{"compound": "Pb₂MgSnSe₄", "space_group": "P2/m, #10", "system": "on the lattice of Pb2CdSnSe4", "method": "DFT-HSE06", "calculated energy band gap [eV]": 0.27}
{"compound": "AuPbBi", "space_group": "F4̄3m, #216", "method": "DFT-r2SCAN", "calculated energy band gap [eV]": 0.00}